Calculated properties

HSE06-D3(BJ)//r²SCAN+rVV10 gives the etch step (*Si)2(*SiBr)SiBr + Cl(g) → (*Si)2SiBrCl + *SiBr• (Cl• breaking the Si-Si dimer bond) on Si(100)-(2×1) passivated with one Br per dimer atom (two per dimer) (1.18 nm² surface cell) (remark: this method missed its lab check on barriers; a barrierless path may exist; semilocal DFT tends to lower or remove radicals' barriers; without the halogen atom's spin-orbit coupling) a transition-state energy (relative to the separated reactants) of 0.03 eV. PBE0-D3(BJ) on r²SCAN+rVV10 geometries predicts that the reaction Ga-O + H2O → Ga-OH + H-O of one molecule with one Ga-O bond in non-crystalline InGaZnO₄ (lowest-lying among such bonds considered) (remark: barely checked against measurements; a learned potential made the glass; probably about 0.2 eV too low, to judge by coupled cluster on molecules; the search is unsure in glasses with a metal; the molecule may have easier ways to react; a higher saddle may lie on the way) has a transition-state energy (relative to the free gas and the empty glass) of -0.18 eV.